Calculated properties

O vacancy filled by one H in amorphous InGaZnO$_{4}$, 4-site average, local environment 3 In + 1 Ga by HSE06 (remark: a learned potential made the glass; not checked against measurements) → reaction energy per H atom for vacancy filling by H$_{2}$ gas (negative if favourable), vacancy charge 0 empty and +1 filled, E$_{F}$ at the conduction band minimum -0.48 eV, reaction energy per H atom for vacancy filling by H$_{2}$ gas (negative if favourable), vacancy charge +2 empty and +1 filled, E$_{F}$ at the conduction band minimum -0.23 eV
post-reaction complex for the gas-phase ligand metathesis ReCl$_{5}$ + Si$_{2}$H$_{6}$ → ReHCl$_{4}$ + SiH$_{3}$SiH$_{2}$Cl, triplet state by ωB97X-D3(BJ) → Mayer bond order for the additional inter-reactant Cl-Si bond 0.18, sum of Hirshfeld atomic charges Σq over the fragment from reactant 1 -0.19 e, total spin population on the atoms of the first reactant 2.00
monoclinic ZrO$_{2}$(-111) hydroxylated to 4.5 bridged OH groups/nm², C atom (bonded to H and 2 C; one of 5 alike) of intact adsorbed aniline, θ = 0.75 nm⁻² by HSE06 ΔSCF on r²SCAN+rVV10 geometries (remark: not checked against measurements; a bond of the surface opens) → core-level C 1s binding-energy shift (relative to C bonded to H and 2 C in gaseous aniline, 1.39 and 1.40 Å from its heavy neighbours) -0.54 eV
gas-phase dissociation InMe2(OiPr)⁺ → InMe2⁺ + OiPr by ωB97M-V//ωB97X-D3(BJ) (remark: not checked against measurements) → energy of dissociation at 0 K 1.17 eV